Calculated properties

[DD-r2SCANH] AuRbCs3I2Cl (Pm): calculated E_gap = 5.32 eV